First-principles data

When Fe on Ga's site next to P on N's site in wurtzite GaN (P63mc) (in its lowest form at each charge) is calculated with r2SCAN (remark: not checked against measurements), the defect relaxation volume in charge state -1 at E_F = E_VBM is 15.3 Å^3, the relaxation volume in charge state -1 with the Fermi level at the conduction band minimum is 9.5 Å^3, the formation energy shift per percent of tensile biaxial (001) strain, q = -1, at E_F = E_V is -273 meV/%, the strain sensitivity of the defect formation energy under [100] uniaxial tensile stress, signed minimum over orientations (q = -1, Fermi level at VBM) is -99 meV/% and the max. dE_f/dε over orientations (uniaxial stress ∥ [100], tensile ε > 0, q = -1, E_F = E_VBM) is -89 meV/%. We ran HSE06 on F on O's site next to F on O's site in wurtzite BeO (P63mc) (in its lowest form at each charge) (remark: not checked against measurements) and found that its defect relaxation volume in charge state -2 at E_F = E_VBM is 18.0 Å^3, its relaxation volume in charge state -2 with the Fermi level at the conduction band minimum is 1.9 Å^3, its formation energy shift per percent of tensile biaxial (001) strain, q = -2, at E_F = E_V is -433 meV/%, its strain sensitivity of the defect formation energy under [100] uniaxial tensile stress, signed minimum over orientations (q = -2, Fermi level at VBM) is -236 meV/% and its max. dE_f/dε over orientations (uniaxial stress ∥ [100], tensile ε > 0, q = -2, E_F = E_VBM) is -39 meV/%. We ran HSE06 on the point defect Ag(Si) in zinc-blende silicon carbide (lowest-energy structure taken separately for each charge) (remark: not checked against measurements) and found that its Ω_rel at q = 0 is 8.6 Å^3, its formation energy sensitivity to equibiaxial tensile strain in the (001) plane for the defect with charge 0, ∂E_form/∂ε is -165 meV/% and its slope of defect formation energy vs. axial tensile strain, uniaxial stress in the [110] direction, q = 0 is -87 meV/%. When the point defect Zn(Ga) in CuAu-I ordered InGaAs2 (P-4m2, no. 115) (ordered alloy, ground-state structure in each charge state) is calculated with HSE06 (remark: not checked against measurements), the defect relaxation volume in charge state -1 at E_F = E_VBM is -0.6 Å^3, the relaxation volume in charge state -1 with the Fermi level at the conduction band minimum is -17.2 Å^3, the formation energy shift per percent of tensile biaxial (001) strain, q = -1, at E_F = E_V is 29 meV/% and the slope of defect formation energy vs. tensile strain, uniaxial stress loading along tetragonal [100], charge -1, Fermi level at VBM is 14 meV/%. When the S(O)–La(Hf) center in baddeleyite-type hafnium oxide (lowest-energy structure taken separately for each charge) is calculated with r2SCAN (remark: not checked against measurements), the defect relaxation volume in charge state +1 at E_F = E_VBM is 19.3 Å^3, the relaxation volume in charge state +1 with the Fermi level at the conduction band minimum is 20.2 Å^3, the formation energy shift per percent of tensile biaxial (001) strain, q = +1, at E_F = E_V is -496 meV/% and the ∂E_form/∂ε for [100] uniaxial loading with free lateral relaxation, tensile strain positive, charge +1, Fermi energy at the VBM is -140 meV/%. When the H(i)–Ti(Mg) center in magnesium oxide (MgO) (lowest-energy structure taken separately for each charge) is calculated with r2SCAN (remark: not checked against measurements), the defect relaxation volume in charge state +1 at E_F = E_VBM is 5.8 Å^3, the relaxation volume in charge state +1 with the Fermi level at the conduction band minimum is 15.6 Å^3, the formation energy shift per percent of tensile biaxial (001) strain, q = +1, at E_F = E_V is -84 meV/%, the strain sensitivity of the defect formation energy under [110] uniaxial tensile stress, signed minimum over orientations (q = +1, Fermi level at VBM) is -55 meV/% and the max. dE_f/dε over orientations (uniaxial stress ∥ [110], tensile ε > 0, q = +1, E_F = E_VBM) is -25 meV/%. We ran HSE06 on In on Si's site next to Te on Si's site in diamond cubic Si (Fd-3m) (in its lowest form at each charge) and found that its defect relaxation volume in charge state +1 at E_F = E_VBM is 24.0 Å^3, its relaxation volume in charge state +1 with the Fermi level at the conduction band minimum is 21.1 Å^3, its formation energy shift per percent of tensile biaxial (001) strain, q = +1, at E_F = E_V is -184 meV/%, its strain sensitivity of the defect formation energy under [110] uniaxial tensile stress, signed minimum over orientations (q = +1, Fermi level at VBM) is -93 meV/% and its max. dE_f/dε over orientations (uniaxial stress ∥ [110], tensile ε > 0, q = +1, E_F = E_VBM) is -79 meV/%. We ran HSE06 on the v(Ge)–P(Ge) center in germanium (Ge) (lowest-energy structure taken separately for each charge) and found that its defect relaxation volume in charge state -2 at E_F = E_VBM is -20.8 Å^3, its relaxation volume in charge state -2 with the Fermi level at the conduction band minimum is -37.0 Å^3, its lower bound over defect orientations of the formation energy change per unit tensile biaxial strain in the (001) plane, charge -2, Fermi level at VBM is 100 meV/%, its maximum dE_f/dε over defect orientations for biaxial tensile strain in the (001) plane, q = -2, E_F at the VBM is 166 meV/%, its strain sensitivity of the defect formation energy under [110] uniaxial tensile stress, signed minimum over orientations (q = -2, Fermi level at VBM) is 20 meV/% and its max. dE_f/dε over orientations (uniaxial stress ∥ [110], tensile ε > 0, q = -2, E_F = E_VBM) is 142 meV/%.